RbNaMo3O10 (Pnma) / r2SCAN shifted to the HSE06 gap / direct absorption edge (α = 1 μm⁻¹): 4.48 eV / calculated absorption threshold measured from the band-gap energy: 0.18 eV / direct absorption edge (α = 10 μm⁻¹): 4.65 eV / direct optical absorption coefficient α at λ = 589 nm: 0.00 per μm / theoretical maximum power conversion efficiency of a 0.5 μm thick solar cell from direct absorption: 0.0 %
Y2MoO4(SeO3)2 (P-1) / r2SCAN shifted to the HSE06 gap / direct absorption edge (α = 1 μm⁻¹): 4.57 eV / calculated absorption threshold measured from the band-gap energy: 0.15 eV / direct absorption edge (α = 10 μm⁻¹): 5.20 eV / direct optical absorption coefficient α at λ = 589 nm: 0.00 per μm / theoretical maximum power conversion efficiency of a 0.5 μm thick solar cell from direct absorption: 0.0 %